First-principles data

With r2SCAN+rVV10, we obtain for Ga$_{2}$PtBa$_{8}$ (C2/m) a bulk modulus of 12 GPa.
Calculations on ScY$_{8}$ (I4/mmm) with DFT (r2SCAN) yield a bulk modulus of 39 GPa.